Calculated properties

tetragonal HfZrTiGeO8 (I-4) by DFT (LDA) (remark: doubtful: it includes the strain energy of another functional's geometry) => E_mix (ref. HfZrGe2O8 and HfZrTi2O8, both I-4) -9.336 meV/atom